{"formula": "TaPd6Sb", "sg": "P4/mmm", "xc": "r²SCAN", "volume [Å³ per atom]": 15.8}